Computed values

Task: estimate the HISS result for tetragonal ZrW$_4$Mo$_5$(101) (space group P4/mmm) (9.3 Å film).
Answer: electronic density of states near the Fermi level (within about 0.2 eV) 0.616 states/eV per atom